{"formula": "In(001) contact to ML PtSe2", "xc": "r2SCAN+rVV10", "change of vacuum level on adding the sheet [eV]": 0.793}
{"formula": "Pd(110) contact to ML PtSe2", "xc": "r2SCAN+rVV10", "change of vacuum level on adding the sheet [eV]": 0.168}